Within r²SCAN, W(Ti) Σ3 (111)/[1-10] symmetric tilt grain boundary, bcc W host with Ti at the boundary (one solute per 0.70 nm² of boundary area) (remark: not checked against measurements) is found to have a free-surface segregation energy from a substitutional site in bulk W (negative if bound) (solute at its most stable site on either fracture surface) of -0.48 eV. Within r²SCAN, F segregated to the coincidence interface between W(001) and TiN(001) (one solute atom per 0.80 nm², with TiN strained -0.2% and -0.2% to fit a 8:9 surface-cell match at 45° rotation) (remark: not checked against measurements; an idealized interface, with no sites tried inside the TiN) is found to have a free-surface segregation energy from a substitutional site in bulk W (negative if bound) (solute on the W fracture surface) of -7.21 eV.